Simulation summary

## otherwise H-covered Si(001)-2×1 with rebonded SB steps, reaction Si2H6(g) → SiH3* + SiH3* (dissociative adsorption) at the two atoms of the upper terrace's last dimer (bare Si and bare Si), 4.73 nm² cell
r2SCAN+rVV10 results
remark: not checked against measurements
adsorption energy before reaction, E(adsorbed) − E(separated): -0.34 eV
E(product) − E(separated reactants): -2.53 eV